Task: estimate the DD-PBE0 on HSE06 geometries result for Mn(Ga) in wurtzite gallium(III) nitride (P6_3mc) (charge 0, spin 2, about C3v symmetry, nucleus: Ga with 4 N at 1.95 to 1.96 Å, 3.17 Å from the atom with the most spin, mean of 3 alike).
Answer: ⁶⁹Ga quadrupole coupling constant 3.61 MHz and Voronoi atomic spin population ρ 0.003 electrons